Computed values

According to the study of a defect in DD-RSH-CAM (with r2SCAN's lattice and size correction), interstitial N in 8H-SiC (P63mc) has a DD-RSH-CAM donor ionization energy of 1.69 eV, a defect acceptor ionization energy E<sub>A</sub> − E<sub>V</sub> from DD-RSH-CAM of 2.41 eV and a DD-RSH-CAM energy separation between the deepest defect level and the nearer of the VBM and CBM of 1.20 eV.
According to the study of a defect in DD-RSH-CAM (with r2SCAN's lattice and size correction), a zinc interstitial in InBi<sub>3</sub>O<sub>6</sub> (R-3, #148) has a DD-RSH-CAM donor ionization energy of 1.09 eV and a DD-RSH-CAM energy separation between the deepest defect level and the nearer of the VBM and CBM of 1.09 eV.
According to the study of a defect in DD-RSH-CAM (with r2SCAN+rVV10's lattice and size correction), Tl on Mg's site in MgCd3S4 (P-43m) has a DD-RSH-CAM donor ionization energy of 0.74 eV, a defect acceptor ionization energy E<sub>A</sub> − E<sub>V</sub> from DD-RSH-CAM of 2.82 eV and a DD-RSH-CAM energy separation between the deepest defect level and the nearer of the VBM and CBM of 0.74 eV.
At the the study of a defect in DD-RSH-CAM (with r2SCAN's lattice and size correction) level, a silver dopant on a zinc site in BeZn<sub>3</sub>S<sub>4</sub> (R3m, #160) shows a DD-RSH-CAM donor ionization energy of 4.16 eV, a defect acceptor ionization energy E<sub>A</sub> − E<sub>V</sub> from DD-RSH-CAM of 1.08 eV and a DD-RSH-CAM energy separation between the deepest defect level and the nearer of the VBM and CBM of 1.08 eV.
According to a hydrogen-like model (on r2SCAN+rVV10's band mass), an antimony interstitial in BiOS (I4/mmm, #139) (remark: a hydrogen-like estimate) has a DD-RSH-CAM donor ionization energy of 0.00 eV and a DD-RSH-CAM energy separation between the deepest defect level and the nearer of the VBM and CBM of 0.00 eV.
At the the study of a defect in DD-RSH-CAM (with r2SCAN's lattice and size correction) level, a cadmium interstitial in In<sub>2</sub>Ag<sub>2</sub>SiS<sub>6</sub> (Cc, #9) shows a DD-RSH-CAM donor ionization energy of 0.61 eV and a DD-RSH-CAM energy separation between the deepest defect level and the nearer of the VBM and CBM of 0.61 eV.
At the the study of a defect in DD-RSH-CAM (with r2SCAN's lattice and size correction) level, a hydrogen interstitial in stannite-type SnZnCu<sub>2</sub>S<sub>4</sub> shows a DD-RSH-CAM donor ionization energy of 0.42 eV, a defect acceptor ionization energy E<sub>A</sub> − E<sub>V</sub> from DD-RSH-CAM of 1.40 eV, a DD-RSH-CAM energy separation between the deepest defect level and the nearer of the VBM and CBM of 0.42 eV and a ΔE<sub>form</sub>(H_i, q = +1, E<sub>F</sub> = E<sub>VBM</sub>) from DD-RSH-CAM with a H<sub>2</sub>(g) reservoir of 0.74 eV.
According to the study of a defect in DD-RSH-CAM (on r2SCAN+rVV10's structures), interstitial P in Al2SbAs (P-4m2) has a DD-RSH-CAM donor ionization energy of 1.13 eV, a defect acceptor ionization energy E<sub>A</sub> − E<sub>V</sub> from DD-RSH-CAM of 0.90 eV and a DD-RSH-CAM energy separation between the deepest defect level and the nearer of the VBM and CBM of 0.51 eV.